Calculated properties

Calculations on trigonal Cd₆S₅Se (P3m1) with PBEsol+D3(BJ) yield a theoretical E_gap of 0.62 eV.

Calculations on trigonal In₃GaAl₂N₆ (P3m1) with HSE06 hybrid DFT yield a formation energy of -0.45 eV/atom.

Calculations on Ba2IrZnO6 (Fm-3m) (-2% biaxial strain in the (001) plane) with DFT (PBEsol) (remark: not the ground state) yield a V/N of 12.8 A^3/atom.

Calculations on rhombohedral PbSi₃Ge₄ (R3m) (under biaxial strain of -1.5% in the (0001) plane) with DFT (PBEsol) yield a near-Fermi-level density of states (DOS, window half-width ≈ 0.2 eV) of 0.182 states/eV per atom, an energy difference ΔE with respect to the unstrained lattice of 4.831 meV atom⁻¹ and a mean in-plane stress (negative in compression) of -2.097 GPa.